{"compound": "ScSeF", "space_group": "C2/m", "system": "on the lattice of InSeF", "method": "HSE06+D3(BJ)", "calculated E_gap [eV]": 2.94}
{"compound": "tetragonal molybdenum monoboride", "system": "sheared by +0.75% between the [110] and [001] axes", "method": "DFT (PBEsol)", "calculated E_gap [eV]": 0.00, "experimental value": "unstrained MoB (α, I41/amd): band gap = 0 eV (metallic, no gap)"}